Simulation summary

| Crystal | Space group | System | experiment | Method | Remark | Result |
|---|---|---|---|---|---|---|
| cubic Mg3As2 | Pn-3m, no. 224 | (001) plane strained biaxially by +2.4% | - | PET-OMat-S+D3(BJ) (machine-learned potential) | - | frequency of the lowest Γ-point optical mode (negative values denote imaginary frequencies) -62.67 1/cm |
| tetragonal Sr3CoFe2O6 | P4/mmm, no. 123 | - | - | PET-OMat-S (machine-learned potential) | - | frequency of the lowest Γ-point optical mode (negative values denote imaginary frequencies) 60.32 1/cm |
| double perovskite Ba2CoMoO6 | - | - | - | GGA-PBE | not the ground state | frequency of the lowest Γ-point optical mode (negative values denote imaginary frequencies) 113.6 1/cm |
| tetragonal ordered Al0.75In0.25 | I4/mmm, no. 139 | - | - | DFT-LDA | - | frequency of the lowest Γ-point optical mode (negative values denote imaginary frequencies) 119.0 1/cm |
| orthorhombic tridymite (SiO2) | C222_1, no. 20 | +2.4% uniaxial strain parallel to [100] | unstrained SiO2 (amorphous): electronic permittivity 2.13 (293 K, square of refractive index); unstrained SiO2 (quartz, P3121): refractive index 1.54 (rounded) | GGA-PBE | - | frequency of the lowest Γ-point optical mode (negative values denote imaginary frequencies) -36.83 1/cm; one-third of the trace of the high-frequency dielectric tensor 2.148; long-wavelength refractive index n_∞ averaged over polarisation directions 1.466 |
| hcp Cu | - | (11-20) in-plane biaxial strain of +2.4%, no out-of-plane cell relaxation | - | GGA-PBEsol | - | frequency of the lowest Γ-point optical mode (negative values denote imaginary frequencies) 98.77 1/cm |
| trigonal InGa2As3 | P3m1, no. 156 | - | - | r²SCAN | - | frequency of the lowest Γ-point optical mode (negative values denote imaginary frequencies) 46.93 1/cm |
| orthorhombic ordered Cd0.8Hg0.2S | Imm2, no. 44 | - | - | DFT-LDA | - | frequency of the lowest Γ-point optical mode (negative values denote imaginary frequencies) 28.37 1/cm |
| zinc blende HgSe | - | (001) plane strained biaxially by -1.2% | - | GGA-PBEsol | - | frequency of the lowest Γ-point optical mode (negative values denote imaginary frequencies) 125.4 1/cm |
| Zn2SeTe | P3m1 | - | - | DFT-LDA | - | frequency of the lowest Γ-point optical mode (negative values denote imaginary frequencies) 43.72 1/cm |
| Al5P2As3 | Imm2 | - | - | PET-MAD-S 1.6+D3(BJ) (machine-learned potential) | - | frequency of the lowest Γ-point optical mode (negative values denote imaginary frequencies) 79.94 1/cm |
| tetragonal Ba2SnTiO6 | P4/mmm, no. 123 | (001) in-plane biaxial strain of +4.5%, no out-of-plane cell relaxation | - | GGA-PBE | - | frequency of the lowest Γ-point optical mode (negative values denote imaginary frequencies) -355.5 1/cm |
| orthorhombic TiSiO4 | Cmmm, no. 65 | (010) plane strained biaxially by +1.5% | - | PET-MAD-S 1.6 (machine-learned potential) | - | frequency of the lowest Γ-point optical mode (negative values denote imaginary frequencies) -81.68 1/cm |
| tetragonal LaB12Pb | P4/mmm, no. 123 | - | - | MACE-MPA-0 (machine-learned potential) | - | frequency of the lowest Γ-point optical mode (negative values denote imaginary frequencies) 62.27 1/cm |
| orthorhombic MgSiN2 | Pna21 | -1.2% biaxial strain in the (010) plane | - | GGA-PBEsol | - | frequency of the lowest Γ-point optical mode (negative values denote imaginary frequencies) 214.2 1/cm; one-third of the trace of the high-frequency dielectric tensor 4.414 |
| tetragonal PbSrSn2O6 | P4/mmm, no. 123 | - | - | MACE-MPA-0 (machine-learned potential) | - | frequency of the lowest Γ-point optical mode (negative values denote imaginary frequencies) -95.82 1/cm |